Simulation summary

dimerized Ge(100)-(2×1) with one terminal Ge-Br bond per dimer atom, etch step (*Ge)2(*GeBr)GeBr + H2O(g) + H2O(g) → (*Ge)2(*GeBr)Ge(OH) + HBr(g) + H2O(g) (H2O replacing Br, with a second H2O as the proton's relay), computational cell spanning 1.28 nm² in the surface plane by RPBE//r2SCAN+rVV10 (remark: not checked against measurements) => co-adsorption energy of both molecules before reaction (negative if bound) 0.37 eV, reaction energy (from the separated reactants to the separated products) 0.56 eV, reaction energy (from the separated reactants to the adsorbed products, before desorption) 0.49 eV, desorption energy of both gaseous products 0.07 eV
β-Si3N4(0001) with 6.0 Si-H and 6.0 NH per nm², etch step (*N)2(*NH)SiH + HF(g) + H2O(g) → (*N)(*NH)SiHF + *NH + H2O(g) (HF breaking the Si-N back bond (to *N), with H2O as the proton's relay), 1.50 nm² cell by rev-vdW-DF2//r2SCAN+rVV10 (remark: not checked against measurements) => co-adsorption energy of both molecules before reaction (negative if bound) -0.93 eV, reaction energy (from the separated reactants to the separated products) 0.08 eV, reaction energy (from the separated reactants to the separated products, at the best site found) -0.39 eV, reaction energy (from the separated reactants to the adsorbed products, before desorption) -0.20 eV
gaseous BMe2(tBu), name: (tert-butyl)dimethylborane by binary-encounter-Bethe (BEB) theory on Hartree-Fock orbitals with an ωB97M-V threshold (remark: not checked against measurements) => total electron-impact ionization cross section at 70 eV 18.4 Å², total electron-impact ionization cross section at 100 eV 17.9 Å², total electron-impact ionization cross section at 200 eV 14.1 Å², total electron-impact ionization cross section at 500 eV 8.23 Å², total electron-impact ionization cross section at 1000 eV 4.97 Å²
α-aluminium oxide, zinc-hydrogen pair (Zn_Al–H_i), N↑ − N↓ equivalent to 2 μB at q = +2 and 1 μB at q = +1 by DD-r2SCAN (remark: it has rearranged away from the named sites) => mass-weighted displacement ΔQ between the charge states (+2/+1) 6.31 amu^½ Å, largest displacement of an atom between the charge states (+2/+1) 0.74 Å
the aqueous cleavage of the Si-O bond of Si(CH3)(OH)2-OH (a cluster model of a low-k organosilicate) by water (helped by H3PO4), 3 further explicit waters, etchant at 1 mol/L, associative path by LC-ωPBE-D3(BJ)/SMD//B3LYP-D4 (remark: this method missed its lab check; in ωB97M-V/SMD it lies below a neighboring minimum, so is no barrier from that side) => Gibbs energy of the first transition state relative to the separated reactants (Si-O forms and 2 H transfers, 25 °C) 76.0 kJ/mol
Zn2SnO4 (P4122) with Zr on 12.5% of the Zn sites (3.1×10²¹ cm⁻³), periodic array of neutral dopants, site beside 4 O, at the undoped r2SCAN lattice, site symmetry 1, no spin-orbit coupling by HSE06 on r2SCAN geometries (remark: not checked against measurements; the host is distorted throughout the cell; another form is close in energy, and other methods may prefer it; the conduction band edge is ill-defined) => shift on doping of the lowest level into which the conduction band edge splits -1.675 eV, spectral weight of the lowest level into which the conduction band edge splits 37 %, shift on doping of the second-lowest level into which the conduction band edge splits 1.047 eV, spectral weight of the second-lowest level into which the conduction band edge splits 42 %
6L MoS2 stacked AbA CaC AbA CaC AbA BcB, stacking order: bottom → top, anions: uppercase by rev-vdW-DF2 (remark: not checked against measurements) => lattice constant (fixed at the lone layer's) 3.163 Å, electrostatic potential step (vacuum above minus below) -63.4 mV, out-of-plane 2D polarization (positive upward) -0.561 pC/m
GaN (gallium(III) nitride), lithium-oxygen pair (Li_Ga–O_N), charge -1, atom: Li with 3 N at 2.00 to 2.01 Å and 1 O at 2.12 Å, part of the defect by r2SCAN meta-GGA => Bader charge of Li (ground state) 0.84 e
Ge4Se3S in P-1, interstitial Au, an ordered alloy by r2SCAN+rVV10 => Bader charge of the Au atom (defect charge +1) -0.24 e
pristine (-111) facet of m-ZrO2, W atom (bonded to 6 F, and to O of the surface) of intact adsorbed WF6, surface concentration Γ = 0.75 nm⁻² by r2SCAN on r2SCAN+rVV10 geometries (remark: at best metastable, as a reacted form is lower) => Bader charge of W (ground state) 3.32 e
clean Cu(111), C atom (bonded to 3 H and C; one of 3 alike) of intact adsorbed tBuNHNH2, surface concentration Γ = 1.14 nm⁻² by r2SCAN ΔSCF on r2SCAN+rVV10 geometries (remark: its lab check passed, but had no case like this; the hole is probably overscreened in this small cell) => core-level C 1s binding energy (from the Fermi level, calibrated to one measured line) 285.44 eV
F-covered W(100) at a coverage of 30.0 F atoms/nm², starting from the clean surface, removal of one surface atom as WF4(g), simulation cell with a 0.80 nm² cross-section parallel to the surface by RPBE//r2SCAN+rVV10 (remark: not checked against measurements; a rebuilt layer, which a real surface needn't reach; an upper bound; r2SCAN+rVV10's magnetism here may be an artefact) => removal energy (at the easiest site found, with any ligands taken from the surface) 2.16 eV
a-In–Ga–Zn–O with cation ratio In:Ga:Zn = 5:1:3, O atom (of those within 4 Å) whose 1s level changes most at an O vacancy holding one H (charge -1; with two electrons trapped on metals) by HSE06 ΔSCF on r2SCAN geometries (remark: not checked against measurements; a learned potential made the glass; without the cell's charged background, about 0.2 eV higher per unit of positive charge; most sites may ionize in a larger cell; most sites are probably less stable than at charge +1) => core-level O 1s binding-energy shift (relative to its element's mean in the defect-free film, mean over 18 sites) -0.56 eV, core-level O 1s binding-energy shift (relative to its element's mean in the defect-free film, lowest of 18 sites) -1.54 eV, core-level O 1s binding-energy shift (relative to its element's mean in the defect-free film, highest of 18 sites) 0.24 eV, core-level O 1s binding-energy shift (relative to its element's mean in the defect-free film, mean over the 4 sites where it's bonded to 2 In and 2 Zn) -0.32 eV, core-level O 1s binding-energy shift (relative to its element's mean in the defect-free film, mean over the 3 sites where it's bonded to 1 In, 1 Ga and 1 Zn) -0.58 eV
the gas-phase ion-pair formation e⁻ + Si(CH2SiMe3)Cl3 → SiCl3⁻ + CH2SiMe3⁺ (rearranged) + e⁻ by CCSD(T)//ωB97X-D3(BJ) (remark: not checked against measurements) => thermochemical threshold energy at 0 K 7.71 eV
vacuum-separated HfO2 (111) slab containing 3 cation planes and constructed from the non-centrosymmetric orthorhombic structure (space group Pca2_1), polar c axis, 4 O replaced with F (2 F per O) on each face of a 45 Å² surface cell by HSE06 on r2SCAN+rVV10 geometries (remark: not checked against measurements; includes the effect of the field from its faces' net charge; it may have no barrier to the lower form; only metastable) => excess energy per surface area (mean of both faces, relative to the crystal and free HF and H2O at 0 K) -0.771 J/m², energy relative to the bulk monoclinic (P21/c) phase and free HF and H2O at 0 K -287.6 meV per cation, energy change from the bare film (per O replaced by 2 F, taking up HF and giving off H2O, negative if favorable) -1.441 eV
the gas-phase reaction cyclo[CH2CH2CHCHCHCHCHCH] → cyclo[CH2CHCHCHCHCHCHCH] + H by a collision-limit estimate on PBE0-D3(BJ) with Lindemann falloff (remark: not checked against measurements) => log10 of an upper bound on the rate constant in s⁻¹ (300 °C, in 100 Pa of N2) -3.4